Task: estimate the r2SCAN result for Na$_2$BeSiO$_4$ (P2$_1$/c, No. 14).
Answer: elastic constant (C44) 52.6 GPa, elastic constant (C55) 63.4 GPa, elastic constant (C66) 64.7 GPa, elastic constant (C15) -1.2 GPa, elastic constant (C25) 9.5 GPa and elastic constant (C35) -12.0 GPa

Q: What does r2SCAN+U give for TlMo6O17 (P-3m1)?
A: The elastic constant (C11) is 165 GPa, the elastic constant (C12) is 62.4 GPa, the elastic constant (C13) is 36.4 GPa, the elastic constant (C33) is 63.3 GPa, the elastic constant (C44) is 36.1 GPa and the elastic constant (C14) is 7.5 GPa.